DFT results

Task: estimate the r2SCAN meta-GGA result for CsRb2TeF in P4/mmm.
Answer: softest optical mode frequency at q = 0 (negative if unstable) 39.42 cm-1

Task: estimate the DFT (PBEsol) result for D019 Zr₃Al.
Answer: softest optical mode frequency at q = 0 (negative if unstable) 87.80 cm-1

Task: estimate the r2SCAN meta-GGA result for BeO in Pm3̄n (at 10 GPa).
Answer: softest optical mode frequency at q = 0 (negative if unstable) 325.6 cm-1, average lattice thermal conductivity at room temperature 70.66 W/mK and average lattice thermal conductivity of the isotopically pure crystal at room temperature 70.83 W/mK
As measured, BeO (P63mc) at ambient pressure has a thermal conductivity of 250 W/(m K) (substrate).

Q: What does CHGNet 0.3.0 (machine-learned potential) give for CaYIrRh₃ in R3m?
A: The softest optical mode frequency at q = 0 (negative if unstable) is 62.44 cm-1.

Task: estimate the r²SCAN+D3(BJ) result for Cu2S in C2/m (remark: doubtful).
Answer: softest optical mode frequency at q = 0 (negative if unstable) -32.33 cm-1

Task: estimate the HSE12s result for Ca₂AgCd in Fm3̄m.
Answer: softest optical mode frequency at q = 0 (negative if unstable) 55.58 cm-1

Task: estimate the DFT (PBEsol) result for ZnCd₄S₂Se₃ in R3m (+1% isotropic strain within the (0001) plane).
Answer: softest optical mode frequency at q = 0 (negative if unstable) 25.77 cm-1

Q: What does rigid-ion Morse (force field) give for ZrSiGe₂O₈ in Immm (at 5 GPa)?
A: The softest optical mode frequency at q = 0 (negative if unstable) is -202.7 cm-1.

Q: What does r2SCAN meta-GGA give for Au2InGaS4 in I-4?
A: The softest optical mode frequency at q = 0 (negative if unstable) is -44.12 cm-1.

Q: What does DFT (PBEsol) give for V₇Mo in I4/mmm?
A: The softest optical mode frequency at q = 0 (negative if unstable) is 148.4 cm-1.

Q: What does HSE06 hybrid DFT give for Ca₂PdCuAl₄ in Amm2?
A: The softest optical mode frequency at q = 0 (negative if unstable) is 104.7 cm-1.

Q: What does HSE06 hybrid DFT give for LaYAuZn in P4mm?
A: The softest optical mode frequency at q = 0 (negative if unstable) is 65.06 cm-1.

Task: estimate the r²SCAN+rVV10 result for W₂Mo₂SSe₇ in P3m1.
Answer: softest optical mode frequency at q = 0 (negative if unstable) 15.18 cm-1

Task: estimate the PET-OMat-S+D3(BJ) (machine-learned potential) result for Al₅PSb₄ in I4̄.
Answer: softest optical mode frequency at q = 0 (negative if unstable) 81.99 cm-1, average lattice thermal conductivity at room temperature 25.22 W/mK, κ_ph(300 K) perpendicular to the c axis 25.71 W/mK, lattice contribution to the c-axis thermal conductivity at room temperature 24.26 W/mK and average lattice thermal conductivity of the isotopically pure crystal at room temperature 25.55 W/mK

Q: What does DFT (PBEsol) give for NbRhSi in F4̄3m?
A: The softest optical mode frequency at q = 0 (negative if unstable) is 251.4 cm-1 and the n_e − n_o is 0.000.

Q: What does PET-OMat-S (machine-learned potential) give for BaTa₂O₆ in P3̄1m?
A: The softest optical mode frequency at q = 0 (negative if unstable) is 30.39 cm-1, the average lattice thermal conductivity at room temperature is 3.186 W/mK, the κ_ph(300 K) perpendicular to the c axis is 3.884 W/mK, the lattice contribution to the c-axis thermal conductivity at room temperature is 1.790 W/mK and the average lattice thermal conductivity of the isotopically pure crystal at room temperature is 3.189 W/mK.

Q: What does r2SCAN meta-GGA give for ScAlRh₂ in Fm3̄m?
A: The softest optical mode frequency at q = 0 (negative if unstable) is 193.1 cm-1.

Q: What does vdW-DF-C09 give for IrSF in P3m1 (at 2 GPa)?
A: The softest optical mode frequency at q = 0 (negative if unstable) is 253.3 cm-1.

Task: estimate the MACE-MPA-0 (machine-learned potential) result for LaScNi₂Al₄ in Amm2.
Answer: softest optical mode frequency at q = 0 (negative if unstable) 105.6 cm-1

Task: estimate the DFT (PBEsol) result for AgCuZnSiSe₄ in I4̄.
Answer: softest optical mode frequency at q = 0 (negative if unstable) 42.11 cm-1

Task: estimate the DFT (PBEsol) result for CuNbF6 in Fm-3m.
Answer: softest optical mode frequency at q = 0 (negative if unstable) -66.05 cm-1 and n_e − n_o 0.000

Task: estimate the Hartree-Fock result for KTe in P6₃/mmc.
Answer: softest optical mode frequency at q = 0 (negative if unstable) 26.14 cm-1

Task: estimate the EAM (force field) result for Mg₅Ni in P4/mmm (remark: doubtful: it relaxed to a cell whose proportions differ from the given one's by over 8%).
Answer: softest optical mode frequency at q = 0 (negative if unstable) 78.93 cm-1

Q: What does HSE06 hybrid DFT give for ZnTeO4 in P2/c (at 4 GPa)?
A: The softest optical mode frequency at q = 0 (negative if unstable) is 119.5 cm-1.